With r²SCAN, we obtain for interstitial H in a stack of monoclinic HfO2(010) between TiN(001) electrodes with 3.7 more O per nm² (5.6 Å from the electrode's outer plane at interface 1, in the monoclinic HfO2, 9.4×10¹³ per cm²) (remark: one site in one model; includes a wider rearrangement of the stack; only one void was searched; not checked against measurements) a defect formation energy at the electrode Fermi level, referenced to H2 molecules of 0.78 eV.